[r²SCAN, against HSE06's band edges] Ba2CaO3 (space group P-3m1), interstitial Cu: depth of the deepest CTL from the closest band edge = 1.65 eV
[r²SCAN] Bi5SnPt3 (space group P31m), (0001) surface plane: surface energy γ = 0.2 J m-2
[BEEF-vdW against the same mixture relaxed again] ZrRu3C (space group Pm-3m), compare: mixture: BEEF-vdW energy relative to the mixture of competing phases = 7 meV atom⁻¹
[r²SCAN+rVV10] weberite Sr2Sb2O7: net spin moment = 0.0 μ_B/atom